{"compound": "Mg2ZrO4", "space_group": "C2/m", "method": "MACE-MPA-0 (machine-learned potential)", "shear modulus (Hill average) [GPa]": 60.06, "Young's modulus (Hill average) [GPa]": 156.4, "Poisson's ratio (Hill average)": 0.302, "longitudinal speed of sound in a polycrystal [km/s]": 7.676, "transverse speed of sound in a polycrystal [km/s]": 4.090, "elastic Debye temperature [K]": 571.8}